DFT results

- BiAl₂Se₄ (P4/nnc, tetragonal): the study of doping limits (r²SCAN+rVV10, against HSE06's band edges) n-type doping limit below the conduction-band bottom 0.48 eV
- RbHTe₂O₆F₂ (P1, triclinic): r²SCAN+rVV10 volume 15.7 Å³/atom
- lead(II) sulfide (PbS) (P4/mnc, tetragonal): r²SCAN+rVV10 net moment 0.00 μB/atom
- Li₆PuZr₂N₆ (P-31m, trigonal): r2SCAN meta-GGA net moment 0.00 μB/atom
- KCuS (Cmcm, orthorhombic): r²SCAN+rVV10 volume 24.1 Å³/atom
- zirconium germanate (ZrGeO₄) (I4₁/amd, tetragonal): HSE06 hybrid DFT computed least direct gap 6.31 eV
- Ca₂OTe (P4/nmm, tetragonal): HSE06 hybrid DFT computed least direct gap 2.77 eV, computed band gap with spin-orbit coupling 2.55 eV
- Ba40NbGeBi14O16 (I4/mmm): r²SCAN+rVV10 volume 33.8 Å³/atom
- Ba₄Ti₇TaAs₈O₄ (Pmmm, orthorhombic): r2SCAN meta-GGA surface energy of the lowest termination of the easiest face 0.69 J/m²
- Sr₂Cd(PO₄)₂ (R3, rhombohedral): HSE06 hybrid DFT computed band gap 4.83 eV
- NiGe2O6 (Pnnm): r2SCAN meta-GGA energy of formation -1.46 eV/atom
- Cd₄Ta₃SbO₁₄ (R-3m, rhombohedral), (12-32) facet: r2SCAN meta-GGA (remark: may be polar) surface energy 1.60 J/m2
- SrNiGa₂Ge (I4mm, tetragonal): r2SCAN meta-GGA net moment 0.00 μB/atom
- pyrochlore yttrium hafnate: HSE06 hybrid DFT electronic permittivity 3.97, lowest optical vibration at Γ 35 cm⁻¹, highest vibration at Γ, with the longitudinal shift 806 cm⁻¹
- PdTeSe (P3m1, trigonal): r²SCAN+rVV10 volume 22.0 Å³/atom
- B2 CoGa (Pm-3m, cubic): r2SCAN meta-GGA energy of the cheapest swap of two unlike atoms 2.24 eV